Simulation summary

amorphous InGaZnO₄ cooled from the melt at 3 K/ps, O atom (bonded to 3 In and 1 Zn; 3.42 Å from the defect) at an O vacancy holding one H (charge +1; as H on metal; the missing O was bonded to 2 In and 1 Ga; nearest metals Ga at 1.9 Å, In at 2.0 Å, In at 2.4 Å, Ga at 3.3 Å and Zn at 3.4 Å); r2SCAN (remark: not checked against measurements; a learned potential made the glass; without the cell's charged background, about 0.2 eV higher per unit of positive charge; with the core hole its sign may differ); O 1s binding energy shift in the initial-state approximation, relative to the O mean in the pristine film 0.30 eV; initial-state contribution to the O 1s binding energy shift, referenced to the same atom with no defect present 0.14 eV